Within rev-vdW-DF2, an ordered monolayer of the amine C12H27N (R-NH2 → RNH2*, R = dodecyl) on unpassivated (10-10) face of wurtzite ZnO (3.98 × 10¹⁴ molecules/cm², 2 per cell) (remark: this kind of calculation missed its lab check) is found to have a monolayer thickness (top atom of the uncoated surface to top atom of the molecules, excluding H) of 12.1 angstrom.
An O atom (neighbours Ga at 1.86 Å (which has 4 O), Ga at 1.89 Å (4 O), Ga at 1.98 Å (4 O); 1.81 Å from the defect) at an O vacancy (charge +2; the missing O was bonded to 3 Ga; nearest metals Ga at 1.8 Å, Ga at 2.4 Å, Ga at 2.6 Å, Ga at 2.9 Å and Ga at 3.3 Å) in amorphous Ga-Zn oxide (Ga:Zn = 5:1) was studied in r2SCAN with a full core hole (remark: such values missed their lab check; a learned potential made the glass; includes a lasting rearrangement of the glass), where its E_onset(with defect) − E_onset(without defect) for the same atom's O K-edge absorption equals -0.22 eV and its centre-of-gravity shift of the O K-edge absorption spectrum with respect to the same atom in the defect-free cell equals -0.39 eV.
A surface Co atom (bonded to 9 Co, and to Cl and Mo of the adsorbate; 0.1 Å above the adsorbate-free surface's top heavy atom; one of 2 alike) beside intact adsorbed MoOCl4 on bare Co(0001) surface (adsorbed at an areal density of 1.19/nm²) was studied in RPBE ΔSCF on r2SCAN+rVV10 geometries (remark: its lab check passed, but had no case like this; at best metastable, as a reacted form is lower; about the mean of a spin-split line), where its Co 2p3/2 BE shift from the substrate signal equals -0.24 eV.
The Al_{Hf}–Cuᵢ center in monoclinic hafnia (charge +3, spin 1/2, about C1 symmetry, nucleus: Al with 6 O at 1.85 to 2.18 Å and 1 Cu at 2.53 Å, part of the defect, 2.96 Å from the atom with the most spin) was studied in DD-PBE0 on HSE06 geometries, where its ²⁷Al quadrupolar coupling constant equals 5.37 MHz and its local spin population from Voronoi analysis equals -0.003 electrons.